Computed values

Crystal & System & Theory & Remark & Isotropic component of the ⁵⁷Fe A tensor [MHz] & Axial component T of the ⁵⁷Fe hyperfine tensor (A∥ = a$_{iso}$ + 2T) [MHz] \\
\hline
baddeleyite-type hafnium oxide & Fe$_{i}$ defect, charge 0, spin 1, about C1 symmetry, nucleus: Fe with 3 O at 1.96 to 2.04 Å and 4 Hf at 2.55 to 2.75 Å, part of the defect and with the most spin & r²SCAN on HSE06 geometries & transition-metal guests' couplings missed their lab check; the orbital term is left out, and may be large & -26.0 & -6.46 \\